When an unsupported 6-cation-layer HfO2 (001) slab cleaved from the antipolar Pbca phase (indexed using lattice constants 10.0 × 5.2 × 5.0 Å, uncoated, 1 V_O and 2 Hf-site Y per lateral cell of 52 Å², dopants confined to the second cation plane from the top) is calculated with r²SCAN+rVV10 (remark: not checked against measurements; includes a lasting rearrangement of the host; includes a move of the O vacancy to the surface; the k-mesh can miss a band edge), the ionisation potential of the dopant-side surface is 6.56 eV, the energy from the valence band maximum to the vacuum level at the far face is 7.09 eV, the E_vac − E_CBM at the surface near the dopants is 2.79 eV, the EA (far face) is 3.32 eV and the theoretical band-gap energy (counting any surface states) is 3.8 eV.